First-principles data

formula  case  theory  remark  infrared band strength per cell for out-of-plane polarisation [km/mol]
(NH2 + H)/Si(100)-(2×1) with one pair on every dimer and all pairs oriented alike along the row  band of the scissor of NH2 bonded to Si (4 modes per cell) at the reacting site before the step N-H* + MoO2Cl2 → N-MoO2Cl* + HCl, 1.2 nm² cell  rev-vdW-DF2  not checked against measurements  39
(101)-oriented alpha-cristobalite SiO2 with 4.9 Q3 Si-OH surface sites per nm²  band of the twist of CH2 bonded to C and Si (mixed with the rock of CH3 bonded to C; the higher in wavenumber of 2 such; one mode per cell) at the reacting site after the step O-H* + Si(nPr)(OMe)3 → O-Si(nPr)(OMe)2* + MeOH, 1.6 nm² cell  PBEsol  not checked against measurements; the product may have lower forms  0.0